Computed values

We ran r²SCAN+SOC on IrYSi(010) (Pnma) (4.2 Å thick) and found that its work function is 2.76 eV.